r2SCAN+rVV10 gives monoclinic Ba$_2$Ni$_2$In (C2/m, no. 12) a plasma frequency ω$_p$ of 2.73 eV, a root-mean-square Fermi velocity of 3.56 ×10⁵ m/s, a product of resistivity and mean free path of 25.8 ×10⁻¹⁶ Ω m², a minimum unscreened plasma frequency of 1.49 eV, an ω$_p$,max of 3.35 eV and a ρλ product along the best axis of 18.9 ×10⁻¹⁶ Ω m².

r²SCAN predicts that tetragonal MgRh$_2$IrB (P4/mmm, no. 123) has a principal component of the electric field gradient at the iridium site of -27.9 ×10²¹ V/m², an iridium electric field gradient (EFG) asymmetry parameter of 0.00, a magnitude of the Ir quadrupole coupling constant of 551 MHz, a highest pure quadrupole resonance frequency of iridium of 275 MHz and a principal component of the electric field gradient at the boron site of -0.34 ×10²¹ V/m².